Within r2SCAN ΔSCF, an O atom (neighbours Ga at 1.83 Å (which has 4 O), Ga at 1.85 Å (4 O), Zn at 1.98 Å (5 O); 3.2 Å from the defect) at an O vacancy holding one H (charge +1; as H on metal; the missing O was bonded to 2 In and 2 Zn; nearest metals Zn at 2.0 Å, Zn at 2.0 Å, In at 2.1 Å, Zn at 3.2 Å and Ga at 3.3 Å) in a-InGaZnO4 (cooling rate 270 K/ps) (remark: not checked against measurements; a learned potential made the glass; includes a lasting rearrangement of the glass; without the cell's charged background, about 0.2 eV higher per unit of positive charge) is found to have an O 1s core-level shift (CLS) from the mean O binding energy in the pristine film of 0.11 eV. CH on Te's site in free-standing monolayer 2H-MoTe2 was studied in r2SCAN+rVV10 (remark: a carrier spreads over the cell; a lower bound, as the guest's own compounds aren't counted; not checked against measurements), where its charge-neutral formation energy, Mo-rich limit, C from graphite, H from the H2 molecule equals 1.56 eV and its charge-neutral formation energy, Te-rich limit, C from graphite, H from the H2 molecule equals 1.89 eV. Within optB88-vdW//rev-vdW-DF2, the reaction Sc(C2H5)Cp2* → ScCp2* + C2H5* on Al/Sc-terminated Al3Sc(111) (remark: the same calculation in rev-vdW-DF2 missed its lab check; the saddle has no imaginary mode on a rigid slab) is found to have an ETS − EIS, with the adsorbed reactant as initial state of 0.02 eV. Within r2SCAN-D4//ωB97X-D3(BJ), the gas-phase dissociation GeH2(iPr) → GeH(iPr) + H (remark: not checked against measurements) is found to have a bond dissociation energy at 0 K of 2.56 eV. Sc at the (11-21)[1-100] symmetric tilt grain boundary of hcp Ru (one Ru atom replaced by solute per 0.84 nm² of GB, 1.9 Å from the boundary plane) was studied in r²SCAN (remark: this method missed its lab check), where its ΔE_seg (bulk Ru substitutional reference, negative = exothermic segregation) equals -0.37 eV. Within CCSD(T)//ωB97X-D3(BJ), gaseous BHMe (name: hydrido(methyl)boron) is found to have an adiabatic IE of 6.98 eV. Zr on Si's site in α-Si3N4 (space group P31c) (on the 6c site with 4 N neighbours at a mean 1.74 Å) was studied in r2SCAN with HSE06 band edges (remark: a further charge may be stable), where its highest thermodynamically stable charge state equals 0.00 e. the gas-phase dissociative ionization e⁻ + Mg(OH)(OEt) → Mg(OEt)⁺ + OH + 2 e⁻ was studied in B2GP-PLYP-D3(BJ)//ωB97X-D3(BJ) (remark: not checked against measurements), where its thermodynamic threshold (T = 0 K) equals 11.91 eV. The reaction Si-H* + Hacac → Si-acac* + H2 (Hacac = acetylacetone (enol)) on Si(100)-(2×1):H with one H per dimer atom (A = 1.18 nm² per cell) was studied in rev-vdW-DF2//r2SCAN+rVV10 (remark: r2SCAN+rVV10 missed its lab check on barriers; a higher saddle may lie on the way), where its Ea from the adsorbed state equals 1.25 eV and its saddle-point energy relative to the isolated reactants equals 0.89 eV. rock salt Al0.67Sc0.33N with Ga on 16.7% of the cation sites (stress-free, one quasi-random Al24Sc16Ga8N48 cell) was studied in GGA-PBEsol, where its a equals 4.238 Å. Within PBEsol ΔSCF on r2SCAN+rVV10 geometries, a surface W atom (bonded to 10 W, and to C of the adsorbate; level with the adsorbate-free surface's top heavy atom) beside intact adsorbed EtCOOH on bare W(110) (coverage 0.88 per nm²) (remark: its lab check passed, but had no case like this) is found to have a W 4f7/2 BE (vs. EF, one-point calibration to experiment) of 31.12 eV and a W 4f7/2 chemical shift referenced to the substrate's own W 4f7/2 line of -0.27 eV. the reaction Mo(CH3C(CH2)(CH3)N)* → Mo* + CH3C(CH2)(CH3)N* on Mo/Si-terminated tetragonal MoSi2(110) was studied in harmonic transition-state theory on RPBE//rev-vdW-DF2 (remark: the saddle has no imaginary mode on a rigid slab), where its 200 °C forward rate constant, log10(k/s⁻¹) equals 3.0, its 300 °C forward rate constant, log10(k/s⁻¹) equals 4.8, its 400 °C forward rate constant, log10(k/s⁻¹) equals 6.0 and its base-10 logarithm of the per-site reverse rate constant in s⁻¹ at 300 °C and unit coverages equals 4.4. Al on Zr's site in HfZrO4 (space group Pc) (polar orthorhombic phase, Hf and Zr in alternate (001) planes, charge 0, spin 1/2, about C1 symmetry) was studied in PBEsol on HSE06 geometries (remark: a lower, rearranged state exists), where its summed spin population Σρ(Al) equals -0.01 electrons, its summed spin population Σρ(Hf) equals -0.01 electrons, its summed spin population Σρ(O) equals 1.02 electrons and its summed spin population Σρ(Zr) equals -0.01 electrons. Within CCSD(T)//PBE0-D3(BJ), the gas-phase reaction ScCl3(CO) → ScCl3 + CO (remark: not checked against measurements) is found to have a BDE_298 of 69.0 kJ mol⁻¹. the gas-phase reaction TaHCl4 → TaHCl3 + Cl was studied in a collision-limit estimate on CCSD(T)//PBE0-D3(BJ) (remark: not checked against measurements), where its upper-limit estimate of log10(k∞ / s⁻¹) at T = 200 °C equals -24.5, its upper-limit estimate of log10(k∞ / s⁻¹) at T = 300 °C equals -17.2 and its upper-limit estimate of log10(k∞ / s⁻¹) at T = 400 °C equals -12.0. H_P in zinc-blende BP (space group F-43m, No. 216) was studied in r2SCAN with HSE06 band edges, where its zero-phonon line (ZPL) for electron capture at q = +1 equals 1.26 eV, its lattice relaxation energy for electron capture by the +1 charge state equals 0.11 eV, its mean phonon energy ħω for electron capture at q = +1 equals 123 meV, its classical ΔEb for nonradiative electron capture at charge +1 equals 2.90 eV and its PL band width W(300 K) for electron capture by the +1 state equals 0.28 eV. the reaction Co(acac)2(g) + 2 SiH3CH3(g) → CoSi2(s) + 4 C2H2(g) + 4 CO(g) + 9 H2(g) (acac: acetylacetonate) was studied in ωB97M-V with measured sublimation enthalpies and rev-vdW-DF2's formation energy of the solid (remark: this method missed its lab check), where its ΔH(298 K) of reaction equals 12.88 eV. the gas-phase ligand exchange Pt(MeCp)(CH3)3 + AlH3 → PtH(CH3)3 + AlH2(MeCp) was studied in PBE0-D3(BJ)//ωB97X-D3(BJ) (remark: not checked against measurements; a species has a lower, rearranged form), where its ΔHr(T = 298 K) equals 76.3 kJ mol⁻¹. The reaction [C4H9S]* + Ru(EtCp)2 → EtCp* + [C4H9S]Ru(EtCp) (Ru(EtCp)2 = bis(ethylcyclopentadienyl)ruthenium) at a full inhibitor layer of butanethiol (bound by BuSH → C4H9S* + ½ H2; 5.6 per nm²), less one molecule per cell, on TiN(100) (clean surface) (1.78 nm² slab cell, gas phase at 10 Pa) was studied in transition-state theory on optB88-vdW//r2SCAN+rVV10 (remark: not checked against measurements; from a constrained structure, not a true saddle; the final products' energy is unknown; the reference layer relaxed to a lower form; with estimated vibrations), where its log10 of the site-normalized net reaction rate in s⁻¹ at 150 °C, with competing channels neglected equals -47.9, its log10 of the site-normalized net reaction rate in s⁻¹ at 250 °C, with competing channels neglected equals -38.9 and its log10 of the site-normalized net reaction rate in s⁻¹ at 350 °C, with competing channels neglected equals -32.8. the gas-phase dissociation LaH(vinyl)2 → LaH(vinyl) + C2H3 was studied in CCSD(T)//ωB97X-D3(BJ) (remark: not checked against measurements), where its bond dissociation energy at 0 K equals 3.37 eV. B-doped wurtzite GaN with B on 16.7% of cation sites ((0001) layer under equibiaxial strain of -2%, one Ga40B8N48 special quasi-random cell, domain-wall-free polarity inversion through the h-BN-like layered structure) was studied in r2SCAN+rVV10 (remark: this method missed its lab check; real films switch at far lower fields), where its intrinsic coercive field for forward switching, from the steepest slope of the energy path equals 45.1 MV/cm and its backward-switching intrinsic Ec, from the steepest gradient of the energy–polarization path equals 42.8 MV/cm. Within PBEsol ΔSCF on r2SCAN+rVV10 geometries, a surface Ir atom (bonded to H and 9 Ir, and to S of the adsorbate; 0.1 Å above the adsorbate-free surface's top heavy atom; one of 2 alike) beside reacted H2S (split into S (on Ir) and 2 × H (on Ir)) on clean Ir(111) (surface coverage 0.98 nm⁻²) (remark: other products may be lower) is found to have an Ir 4f7/2 BE (vs. EF, one-point calibration to experiment) of 60.61 eV and an Ir 4f7/2 chemical shift referenced to the substrate's own Ir 4f7/2 line of -0.20 eV. a Si dangling bond back-bonded to three O atoms near the interface of SiO2 on Si0.75Ge0.25(110) strained to Si (4.3 Å into the amorphous SiO2 from interface 2, total charge 0, reaction: Si• + NH3 → Si-NH2 + H) was studied in LC-ωPBE (remark: one path at one site in one model; the bonds that change differ from those named; an end point may not be fully relaxed; the products have a lower arrangement; not checked against measurements), where its barrier height for the reverse reaction equals 0.52 eV. Within HSE06 ΔSCF, an added O atom (bonded to 1 H at 0.96 Å and 1 C at 1.40 Å with an angle of 110°; 0.5 Å into the amorphous SiO2 from the interface at the Si face (0001) of 4H-SiC) at a C dangling bond (backed by three C, a C on a Si site of the top layer) with added OH (charge 0; 0.2 Å into the amorphous SiO2 from the interface at the Si face (0001) of 4H-SiC) in a stack of SiO2/4H-SiC (polar faces, model 4) (remark: atoms' shifts narrowly missed their lab check; one small model of the interface) is found to have an O 1s CLS vs. mean BE inside defect-free a-SiO2 of -0.37 eV.